Compound	Case	Functional	Remark	Substitutional-solute segregation energy to the CoSi fracture surface from bulk CoSi (negative for favorable segregation) [eV]
chlorine substituting for cobalt at the coincidence interface of B20-structure CoSi(001) with titanium (0001)	area per solute 1.15 nm², surface cell ratio 6:15, relative rotation 0°, residual Ti strain 3.4% / -0.5%	r2SCAN	not checked against measurements; an idealized interface, with no sites tried inside the Ti; the partner has distorted; r2SCAN probably overstates its magnetism; a lower, rearranged form isn't counted; the host has moments that may be an artifact; the interface was relaxed in a higher electronic state; the conductor would break within itself first	-7.78